- monoclinic CuHgTlTe3 (Cm): DFT-r2SCAN average volume per atom 32.7 Å³/atom
- trigonal RbLiZrF6 (P312): DFT-HSE06 average volume per atom 17.6 Å³/atom
- orthorhombic Cd2YPt (Cmcm): DFT-r2SCAN average volume per atom 21.7 Å³/atom
- trigonal Zr3Pt2NiGe3 (P3m1): PET-OMAD-S (machine-learned potential) average volume per atom 18.4 Å³/atom